formula & symmetry & system & functional & BEEF-vdW ensemble spread of the H* binding energy [eV] \\
\hline
L12 Pt3Pb & Pm-3m & (111) surface & the study of adsorption in BEEF-vdW (on RPBE's structures) & 0.10 \\